Compound & Case & Functional & Remark & Harmonic wavenumber [cm-1] \\
\hline
a-SiO2 terminated by OH at an areal density of 4.1 nm⁻² & band of the scissor of CH2 bonded to C and N (mixed with the antisymmetric deformation of CH3 bonded to C; antisymmetric deformation of CH3 bonded to N; one mode per cell) at the reacting site before the step (O)2Hf(NEtMe)2* + H2O → (O)2Hf(NEtMe)(OH)* + HNEtMe (earlier: Hf(NEtMe)4 binds at O-H and loses NEtMe as HNEtMe, then the grafted group loses NEtMe as HNEtMe to another O-H), 1.5 nm² supercell & r²SCAN+rVV10 & such values missed their lab check in r2SCAN+rVV10; one small patch, and a learned potential made the glass & 1506 \\